DFT results

According to HSE06, Pb2SiO4 (dilead silicate) (space group Pmc2_1) (in the Pb2GeO4 lattice) has a calculated smallest valence-to-conduction band gap at the same k-point of 2.812 eV. According to LDA, HfMnAg (space group I4mm) has an atomic volume of 16.0 A^3/atom. According to mBEEF, MnSe (manganese monoselenide) (space group P6_3/mmc) (AFM ↑↓↑↓) (remark: doubtful: it relaxed to a cell whose proportions differ from the given one's by over 8%) has a magnetic moment per atom of 0.00 Bohr magnetons per atom. At the HSE06+D3(BJ) level, C17H10N5O8Se4 (space group P-1) (on the lattice of C17H10N5O8S4) (remark: doubtful: the cell isn't fully relaxed) shows a conduction-band effective mass of 5.65 m_0. At the r2SCAN level, Nb6FeSn2 (space group P-62m) shows a N(E) within ~0.2 eV of E_F of 0.704 states/eV per atom. At the DSH level, C12H16CdN2O8 (space group C2/m) (at 6 GPa) shows a calculated band gap E_g of 5.79 eV. At the PBEsol+DMFT level, CaCoNiGe2 (space group I-4m2) shows a largest screened d-shell local moment in the paramagnetic phase of 0.351 μ_B, a highest instantaneous on-site magnetic moment of the d electrons of 1.421 μ_B and a quasiparticle mass enhancement of 1.440. According to GFN1-xTB (tight binding), Zr3Se2 (space group I4/mmm) (remark: doubtful: it relaxed to a cell whose proportions differ from the given one's by over 8%) has an atomic volume of 24.3 A^3/atom. According to r2SCAN, Ge6Se5Te (space group C2/m) ((010) biaxial strain, ε = -2%) has a maximum first-shell bond length around germanium of 3.090 Å. At the r2SCAN level, vacancy-ordered double perovskite Rb2PtCl6 (space group Fm-3m) (-0.5% biaxial strain in the (001) plane) shows a calculated band gap E_g of 2.11 eV. At the PBEsol level, Cs3ClBr2 (space group P-3m1) (remark: doubtful) shows a directionally averaged hole effective mass (harmonic mean) of 1.906 m_0. According to PBEsol, NaSr2Ca2B3N6 (space group Fmmm) has a static ε_r of 14.5. At the r2SCAN level, ZrNi2Si2 (space group I4/mmm) (+2.25% shear deformation between [100] and [001]) shows an average distance from each atom to its closest neighbor of 2.369 Å, a shortest center-to-vertex distance in the Si coordination polyhedron of 2.242 Å and a maximum first-shell bond length around silicon of 2.327 Å. According to r²SCAN+D3(BJ), Sb2TeSeS (space group C2/m) (remark: doubtful: it includes the strain energy of another functional's geometry) has an enthalpy of formation of -0.25 eV per atom. At the PBEsol level, CdCN2 (cadmium carbodiimide) (space group I-42d) shows a θ_D^el of 233.9 K. At the PBEsol level, Sc2SbSe (space group R-3m) ((11-20) biaxial strain, ε = -3.6%) shows a N(E) within ~0.2 eV of E_F of 0.474 states/eV per atom, a Fermi-surface average of v_F of 4.902 10⁵ m/s, an E(ε) − E(0) of 29.37 meV/atom and an average in-plane stress (tensile positive) of -6.311 GPa.